HSE06 on r²SCAN geometries run on amorphous InGaZnO4 (a-InGaZnO4), O atom (bonded to 2 In and 1 Ga; 3.87 Å from the defect) at interstitial H (charge +1; as a hydroxyl; nearest metals Ga at 2.4 Å, Ga at 2.5 Å, In at 2.5 Å, In at 2.6 Å and Zn at 3.3 Å) (remark: such values missed their lab check; a learned potential made the glass) finished: quadrupole coupling C_Q of ¹⁷O = -4.28 MHz